Computed values

low-density non-crystalline InGaZnO$_{4}$ (mass density 5.53 g/cm³), In atom (bonded to 6 O; 3.56 Å from the defect) at an O vacancy (charge +2; the missing O was bonded to 3 In; nearest metals In at 2.3 Å, In at 2.4 Å, In at 3.0 Å, Ga at 3.5 Å and In at 3.6 Å) / LAK on r²SCAN geometries (remark: such values missed their lab check, which had only other elements; a learned potential made the glass; includes a lasting rearrangement of the glass) / quadrupole coupling constant C_Q of ¹¹⁵In: -196 MHz